First-principles data

Q: What does r²SCAN+rVV10 give for orthorhombic TeSe (Cmcm, no. 63)?
A: The reflectivity at 450 nm is 92 %, the reflectivity at 550 nm is 93 %, the reflectivity at 633 nm is 93 % and the reflectivity at 650 nm is 93 %.

Q: What does r2SCAN give for orthorhombic Pd$_{5}$IrSc$_{6}$ (Cmmm, no. 65)?
A: The reflectivity at 450 nm is 25 %, the reflectivity at 550 nm is 41 %, the reflectivity at 633 nm is 55 % and the reflectivity at 650 nm is 58 %.

Task: estimate the r2SCAN result for hexagonal AuV$_{4}$C$_{3}$ (P6$_{3}$/mmc, no. 194).
Answer: reflectivity at 450 nm 51 %, reflectivity at 550 nm 57 %, reflectivity at 633 nm 62 % and reflectivity at 650 nm 64 %

Task: estimate the r2SCAN result for La3IrAu (Cmcm).
Answer: reflectivity at 450 nm 32 %, reflectivity at 550 nm 54 %, reflectivity at 633 nm 62 % and reflectivity at 650 nm 63 %

Task: estimate the r2SCAN result for rhombohedral TiIn$_{3}$Sc$_{3}$S$_{8}$ (R$\bar{3}$m, no. 166).
Answer: reflectivity at 450 nm 33 %, reflectivity at 550 nm 29 %, reflectivity at 633 nm 33 % and reflectivity at 650 nm 33 %

Task: estimate the r2SCAN result for hexagonal Hg$_{2}$Dy (P6/mmm, no. 191).
Answer: reflectivity at 450 nm 45 %, reflectivity at 550 nm 52 %, reflectivity at 633 nm 56 % and reflectivity at 650 nm 56 %

Task: estimate the r2SCAN result for orthorhombic Ag$_{9}$Mg$_{3}$Y$_{2}$ (C222, no. 21).
Answer: reflectivity at 450 nm 58 %, reflectivity at 550 nm 68 %, reflectivity at 633 nm 75 % and reflectivity at 650 nm 76 %

Task: estimate the r2SCAN result for tetragonal Zn$_{2}$BaGe$_{2}$ (I4/mmm, no. 139).
Answer: reflectivity at 450 nm 49 %, reflectivity at 550 nm 56 %, reflectivity at 633 nm 60 % and reflectivity at 650 nm 62 %